Computed values

1. clean W(100), one impact of a neutral 25 eV He atom, incident along the normal, on a line that passes 1.27 Å from W at the top and 1.01 Å from W 1.5 Å below the top, slab at 0 K, at the moment of the greatest force on the projectile: r2SCAN+rVV10 on r2SCAN geometries (remark: not checked against measurements; one trajectory, not a mean) potential energy (relative to the slab at rest and the projectile far away) 23.78 eV
2. clean Pt(111), one impact of a neutral 4 eV Xe atom, incidence angle 45° from the surface normal, impact parameters 1.71 and 0.47 Å to two top-layer Pt atoms, slab at 0 K, at peak force on the projectile: RPBE on r2SCAN geometries (remark: not checked against measurements; one trajectory, not a mean) potential energy (relative to the slab at rest and the projectile far away) 2.15 eV
3. fluorinated monoclinic HfO2(-111), with 18.3 F per nm², one impact of a neutral 50 eV Ar atom, incident along the normal, on a line that passes 1.14 Å from F 1.0 Å above the top and 1.30 Å from Hf 0.5 Å below the top, slab at 0 K, at the moment of the greatest force on the projectile: RPBE on r2SCAN geometries (remark: not checked against measurements; one trajectory, not a mean) potential energy (relative to the slab at rest and the projectile far away) 23.06 eV
4. surface obtained by adding 13.5 F atoms per nm² to pristine Si(100) with tilted dimers in p(2×2) order, one impact of a neutral 25 eV Ar atom, incident along the normal, on a line that passes 1.99 Å from F 0.9 Å above the top and 1.23 Å from F 0.2 Å below the top, slab at 0 K, at the moment of the greatest force on the projectile: r2SCAN+rVV10 on r2SCAN geometries (remark: not checked against measurements; one trajectory, not a mean) potential energy (relative to the slab at rest and the projectile far away) 5.67 eV